crystal; symmetry; case; method; volume [Å³/atom]
triclinic MgGaAlSeS2Te; P1; +0.8% biaxial strain in the (001) plane; DFT-PBEsol; 25.0